Compound	Symmetry	Functional	Density of states within about 0.4 eV of the Fermi energy [states/eV per atom]
Al₂PdLi	Fm-3m	PBEsol	0.214